## elpasolite Rb2KInF6
r²SCAN results
incompressibility: 38 GPa

## tetragonal SrCu2O2 in I41/amd
r²SCAN results
incompressibility: 83 GPa

## tetragonal Ca2MnO4 in I4/mmm
r²SCAN results
incompressibility: 160 GPa

## monoclinic NiV2S4 in C2/m
r²SCAN results
incompressibility: 81 GPa

## ZrCrAs in P-62m
r²SCAN results
incompressibility: 118 GPa

## NiTi4S8 in C2/m
r²SCAN results
incompressibility: 65 GPa

## tetragonal MgCoGa in P4122
r²SCAN results
incompressibility: 102 GPa

## SrCd(CO3)2 in R-3
r²SCAN results
incompressibility: 85 GPa

## rhombohedral KSrBr3 in R-3
r²SCAN+rVV10 results
incompressibility: 17 GPa

## BaNi2F6 in P-31m
r²SCAN+U results
incompressibility: 72 GPa

## monoclinic Sr2BiRuO6 in C2/m
r²SCAN results
incompressibility: 137 GPa

## NaCaP in F-43m
r²SCAN+rVV10 results
incompressibility: 41 GPa